Calculated properties

When ordered Si0.5Ge0.5 [P63mc] is calculated with evGW0@r²SCAN, the calculated electronic band gap is 1.08 eV. Experimentally, Si0.5Ge0.5 (alloy, amorphous) has an optical gap of 1.45 eV (film, hydrogenated a-Si,Ge:H, about 50 at.% Ge, glow discharge, Tauc plot). When CuAu2AsTe4 [I-42m] is calculated with r²SCAN+SOC, the calculated electronic band gap is 0.00 eV.